{"compound": "unsupported 6-cation-layer HfO₂ (100) slab cleaved from the antipolar Pbca phase", "system": "HF adsorbed on both surfaces at 1 per 26 Å² each, indexed to lattice parameters 10.0, 5.2 and 5.0 Å", "method": "one-shot HSE06 on r²SCAN+rVV10 orbitals and geometries", "remark": "not checked against measurements; sensitive to the arrangement of H", "change in ionisation energy from the bare film (from the bulk band edge, mean of both faces) [eV]": 0.43}
{"compound": "a free-standing (110) film of 8 cation layers cut from polar orthorhombic (Pca21) ZrO2", "system": "polar axis c, with 3 × (O replaced by NH) on each face per 37 Å² cell", "method": "one-shot HSE06 on r²SCAN+rVV10 orbitals and geometries", "remark": "not checked against measurements; sensitive to the arrangement of H", "change in ionisation energy from the bare film (from the bulk band edge, mean of both faces) [eV]": -0.28}